Within r2SCAN+rVV10, an α-In2Se3-type monolayer of Al2SSe2 (S-Al-Se-Al-Se from the bottom) (the polar form is the one with its fourfold metal below, uniform polarization reversal at fixed lattice, starting with the fourfold metal below and sixfold above, s is the path length over all atoms) (remark: not checked against measurements) is found to have an electrostatic potential step at s = 2.44 Å (vacuum above minus below) of 0.24 V, an electrostatic potential step at s = 2.75 Å (vacuum above minus below) of 0.71 V, an electrostatic potential step at s = 3.07 Å (vacuum above minus below) of 1.13 V, an electrostatic potential step at s = 3.49 Å (vacuum above minus below) of 1.55 V, an electrostatic potential step at s = 3.95 Å (vacuum above minus below) of 1.91 V and an electrostatic potential step at s = 4.3 Å (vacuum above minus below) of 2.05 V.